Computed values

Task: estimate the LAK on r2SCAN geometries result for a Ga atom (bonded to 6 O; to 5 O without the defect; 2.53 Å from the defect) at an O vacancy holding two H (charge +2; as one H on metal and a hydroxyl; the missing O was bonded to 1 In, 1 Ga and 2 Zn; nearest metals Zn at 1.9 Å, Zn at 2.0 Å, Ga at 2.2 Å, In at 2.4 Å and Ga at 3.5 Å) in amorphous In-Ga-Zn oxide (In:Ga:Zn = 1:4:1) (remark: such values missed their lab check; a learned potential made the glass; the structure isn't a minimum in HSE06).
Answer: quadrupole coupling C_Q of ⁷¹Ga -40.4 MHz

Task: estimate the r2SCAN ΔSCF on r2SCAN+rVV10 geometries result for a C atom (in CH3Si; bonded to 3 H and Si) of reacted SiMeCl3 (split into CH3Si (on Mo) and 3 × Cl (on Mo)) on uncovered (110) face of molybdenum (surface concentration Γ = 0.89 nm⁻²) (remark: its lab check passed, but had no case like this; other products may be lower).
Answer: core-level C 1s binding energy (from the Fermi level, calibrated to one measured line) 284.05 eV

Task: estimate the rev-vdW-DF2 result for an ordered monolayer of the amine C10H6F17N (R-NH2 → RNH2*, R = 1H,1H,2H,2H-perfluorodecyl) on clean rutile TiO2 (110) surface (areal density 3.49 nm⁻², 2-molecule supercell) (remark: this kind of calculation missed its lab check; sensitive to the slab's thickness).
Answer: monolayer thickness (from the uncoated surface's top atom to the molecules', not counting H) 12.8 Å

Task: estimate the HSE06 on r2SCAN geometries result for an O atom (neighbours Ga at 1.91 Å (which has 3 O), Zn at 1.92 Å (3 O), Zn at 2.04 Å (4 O), Zn at 2.33 Å (5 O); 3.12 Å from the defect) at an O vacancy holding one H (charge 0; as H on metal; the missing O was bonded to 1 Ga and 2 Zn; nearest metals Ga at 1.8 Å, Zn at 1.9 Å, Zn at 1.9 Å, Zn at 3.2 Å and Zn at 3.3 Å) in amorphous GaZnO_x (Ga/Zn = 1/5) (remark: not checked against measurements; a learned potential made the glass; it may ionize in a larger cell; this form is never the stable one in HSE06).
Answer: isotropic ¹⁷O hyperfine coupling -98.0 MHz, principal ¹⁷O hyperfine value (smallest in size) -85.0 MHz, principal ¹⁷O hyperfine value (middle in size) -85.0 MHz and principal ¹⁷O hyperfine value (largest in size) -123 MHz

Q: What does RPBE//rev-vdW-DF2 give for the reaction Ru(CH3C(CH2)CC(CH2)CH3)(dmpd)* → Ru(dmpd)* + CH3C(CH2)CC(CH2)CH3* on Ru(10-11) (dmpd: 2,4-dimethylpentadienyl) (remark: close to its periodic image, so may depend on the cell's size)?
A: The activation barrier from the adsorbed reactant is 0.42 eV.

Q: What does HSE06 on r2SCAN geometries give for an O atom (bonded to 1 In and 2 Ga; 3.34 Å from the defect) at interstitial H (charge -1; as H on metal; nearest metals In at 1.7 Å, Zn at 2.7 Å, Zn at 2.9 Å, Ga at 3.3 Å and Ga at 3.8 Å) in amorphous In-Ga-Zn oxide (In:Ga:Zn = 2:3:1) (remark: such values missed their lab check; a learned potential made the glass; usually not the lowest form at this charge; includes a lasting rearrangement of the glass)?
A: The quadrupole coupling C_Q of ¹⁷O is 4.21 MHz.

Task: estimate the binary-encounter-Bethe (BEB) theory on G0W0 levels//ωB97X-D3(BJ) result for gaseous Ru(EtCp)Me(CO) (name: carbonyl(ethylcyclopentadienyl)(methyl)ruthenium) (remark: not checked against measurements).
Answer: peak total electron-impact ionization cross section 31.3 Å² and electron energy at the peak of the ionization cross section 74 eV

Q: What does ωB97X-D3(BJ) give for the reaction of gaseous Ru(CH2CHCH2)2(cod) with BH3 to give RuH(CH2CHCH2)(cod) and BH2CH2CHCH2 (cod: 1,5-cyclooctadiene)?
A: The transition-state entropy at 298 K and 1 bar (relative to the separated reactants, singlet path, step 1 of 2) is -151.5 J/(mol K) and the zero-point contribution to the transition-state enthalpy (relative to the separated reactants, singlet path, step 1 of 2) is 14.7 kJ/mol.